First-principles data

Crystal & Space group & Functional & Result \\
\hline
trigonal Bi₂Cs₃LaO₆ & P3̄m1 & HSE06 & calculated energy band gap 4.02 eV \\
triclinic FeP₃ & P1̄ & r2SCAN & ΔE_f -0.36 eV/atom \\
monoclinic Au₂Pd₂Ti & P2₁/m & r2SCAN & ε_1 at 633 nm 9.3; imaginary part of the dielectric constant at a wavelength of 633 nm 26 \\
monoclinic C₁₀H₈N₆O₄Tl₂ & P2₁/c & r2SCAN + spin-orbit coupling & band gap E_g including spin-orbit coupling (r2SCAN) 2.17 eV \\
La2Rh3Ga & R-3m & r2SCAN & unscreened intraband plasma energy 3.74 eV; minimum unscreened plasma energy over polarizations 3.55 eV; lowest plasmon frequency 12.78 eV; total solar absorptance of an opaque surface 43 %; fraction of daylight transmitted by a 10-nm-thick film 20 %; hyperbolic window width 0.00 eV \\
BaOs2O8 & C2/m & r2SCAN+rVV10 & ΔE_f -1.48 eV/atom \\
orthorhombic Mg₃O₇Ti₂ & Cmc2₁ & GW (G0W0@r2SCAN) & calculated minimum direct energy gap 5.13 eV; quasiparticle weight at the valence band maximum 0.75; renormalisation factor Z at the conduction-band minimum 0.74 \\
tetragonal La₅SbZn₂ & I4/mcm & r2SCAN & absolute value of eQV_zz/h at the antimony nucleus 184 MHz; highest Sb NQR frequency 55.1 MHz \\
tetragonal Au₃In₄Sr & P4/mmm & r2SCAN & hyperbolic window width 0.00 eV; mean imaginary dielectric constant ε₂ due to interband transitions at wavelengths of 800 to 2500 nm 37 \\
BaTb2NiO5 & Immm & r2SCAN+U & compression modulus 145 GPa \\
tetragonal Ge₃MgRh₄Y₂ & P4̄m2 & r2SCAN & interband imaginary permittivity ε″ at 3 eV 10; interband imaginary permittivity ε″ at 5 eV 6.2 \\
tetragonal Ca₂Ge₃Ni₄Sb & P4̄m2 & r2SCAN & atomic volume 17.0 Å^3/atom \\
rhombohedral AuCu₆Pd₁₂ & R3̄ & r2SCAN & mean Bader effective charge Q_B of Pd -0.12 e; mean Bader effective charge Q_B of Cu 0.26 e; mean Bader effective charge Q_B of Au -0.17 e \\
YVIr2Sb2 & Pmn21 & HSE06 & calculated energy band gap 1.12 eV \\
monoclinic K₂O₆Pd₂Zn & C2/m & r2SCAN & atomic volume 13.6 Å^3/atom \\
orthorhombic ClNSi & Pca2₁ & r2SCAN+rVV10 shifted to the HSE06 gap & photon energy hν at the 1 per micron onset of direct absorption 7.31 eV; calculated blueshift of the absorption onset from the bandgap 0.34 eV; photon energy hν at the 10 per micron onset of direct absorption 7.54 eV; direct absorption coefficient at 589 nm 0.00 per μm; photovoltaic efficiency limit of a 0.5 μm film from direct optical transitions 0.0 % \\
C20H28N2O10 & P-1 & r2SCAN+rVV10 & ΔE(VB1–VB2) 0.01 eV \\
monoclinic C₁₄H₁₂BF₂NO₂ & Cc & r2SCAN+rVV10 shifted to the HSE06 gap & index of refraction at 589 nm for light polarized 58° from the c-axis 1.57; RI at 589 nm (along b) 1.83; principal refractive index at 589 nm (22° from a) 2.50 \\
cubic Mn₂SiTa & Fm3̄m & r2SCAN & magnitude of the spin contribution to the manganese magnetic moment in the presence of SOC 0.64 μ_B; magnitude of the spin contribution to the tantalum magnetic moment in the presence of SOC 0.17 μ_B; total spin moment M_spin with spin–orbit coupling (SOC) 1.00 μB per formula unit \\
orthorhombic Bi₆Ca₄O₁₃ & Amm2 & r2SCAN & mean Bader basin volume V_Bader of Ca 12.0 Å3; mean Bader basin volume V_Bader of Bi 21.2 Å3; mean Bader basin volume V_Bader of O 15.3 Å3 \\
hexagonal Ga₃Sn₂Y₃Zn & P6̄2m & r2SCAN & interband imaginary permittivity ε″ at 3 eV 21; interband imaginary permittivity ε″ at 5 eV 5.9 \\
orthorhombic F₃Ge₂I & C222₁ & r2SCAN + spin-orbit coupling & VB split-off energy 0.39 eV; energy separation of the spin-split valence bands 20 meV; valence-band linear Rashba/Dresselhaus spin-splitting coefficient 0.17 eV Å; conduction-electron spin splitting 28 meV \\
orthorhombic Co₆Fe₅Si & Immm & r2SCAN & plasma frequency 5.30 eV; root mean square (RMS) electron velocity on the Fermi surface 6.49 ×10⁵ m/s; interconnect figure of merit ρλ 13.5 ×10⁻¹⁶ Ω m²; lowest plasma frequency ω_p 4.80 eV; ħω_p (max) 5.64 eV; ρ × λ (best axis) 12.1 ×10⁻¹⁶ Ω m² \\
orthorhombic GdGe₃H₂K₃O₁₀ & Pnma & r2SCAN & μ_Gd 6.84 μ_B \\